amorphous SiO₂ film surface with an areal OH density of 4.1/nm², reaction O-[C6H12BO2]* + MoCl5 → O-MoCl4* + [C6H12BO2]Cl at a full inhibitor layer of pinacolborane (bound by HBpin + H* → BC6H12O2* + H2; 2.8 per nm²), 1.45 nm² surface unit cell / r²SCAN+rVV10 (remark: one patch of a glass that a learned potential made; the reference layer relaxed to a lower form; the slab has a lower form) / Bader charge of the reacting O atom at the transition state -1.39 e / Bader charge of the reacting B atom at the transition state 2.30 e / Bader charge of the reacting Mo atom at the transition state 2.19 e / Bader charge of the reacting Cl atom at the transition state -0.62 e